compound	symmetry	case	theory	remark	result
dissociative electron ionisation of an isolated LaHCl2 molecule into LaCl2⁺, atomic hydrogen and 2 outgoing electrons	-	-	r²SCAN-D4//ωB97X-D3(BJ)	not checked against measurements	reaction threshold energy from thermochemistry at 0 K 8.73 eV
hydroxyl-covered monoclinic HfO2(-111) with OH densities of 2.3 nm⁻² (terminal) and 2.3 nm⁻² (bridging)	-	N atom (bonded to 3 Si, and to Hf of the surface) of intact adsorbed trisilylamine, coverage 0.76 × 10¹⁴ cm⁻²	r²SCAN ΔSCF on r²SCAN+rVV10 geometries	its lab check passed, but had no case like this	N 1s XPS peak position on a binding-energy scale zeroed at the adsorbate-free surface's vacuum level and calibrated with one measured line 402.34 eV
monoclinic InGaZnO4	P2/m	lithium dopant on a zinc site, ordered cation arrangement, net magnetization 2 μB (q = +1), 1 μB (q = 0)	DD-r²SCAN	such values missed their lab check	vertical emission energy for radiative electron capture at charge state +1 1.90 eV; vertical optical transition energy for hole ionization at q = +1 2.18 eV
4H-SiC(0001), with one OH on each top Si atom	-	recoil ejection of OH from the surface, kick along the outward normal to the group OH as a whole, which has 1 O-Si bond to the surface and whose O lies 0.41 Å below the highest atom, 0.98 nm² cell at 0 K	r2SCAN	not checked against measurements	rigid separation energy of neutral OH from the surface (no atoms relaxed) 5.79 eV
substrate-free cubic CeO2 film (Fm-3m fluorite phase, (100) orientation, 8 cation layers)	-	pristine surface	one-shot HSE06 on r²SCAN+rVV10 orbitals and geometries	not checked against measurements; one-shot gaps come out too wide in this compound; the k-mesh can miss a band edge	depth of the conduction band minimum below the vacuum level, averaged over both faces 3.65 eV; calculated electronic band gap (counting any surface states) 4.14 eV
gas-phase reaction Al(acac)Cl2 → Al(CH3C(O)CHC(CH2)O)Cl2 + H	-	acac: acetylacetonate	ωB97M-V//PBE0-D3(BJ)	not checked against measurements	298 K enthalpy of reaction 392.8 kJ/mol
gas-phase reaction WCl5(SMe) → WCl5 + SMe	-	-	a collision-limit estimate on ωB97M-V//PBE0-D3(BJ)	not checked against measurements; unsure, as CCSD(T) disagrees; spin-orbit coupling is treated only roughly	log10 of an upper bound on the high-pressure rate constant in s⁻¹ at 200 °C 6.2; log10 of an upper bound on the high-pressure rate constant in s⁻¹ at 300 °C 8.3; log10 of an upper bound on the high-pressure rate constant in s⁻¹ at 400 °C 9.8
the gas-phase reaction Hf(iBu)Cl3 → HfHCl3 + Me2C=CH2	-	-	transition-state theory on ωB97M-V//PBE0-D3(BJ)	not checked against measurements; the saddle lies below the separated products	log10 of the high-pressure-limit rate constant in s⁻¹ at 200 °C 1.3; log10 of the high-pressure-limit rate constant in s⁻¹ at 300 °C 3.4; log10 of the high-pressure-limit rate constant in s⁻¹ at 400 °C 4.9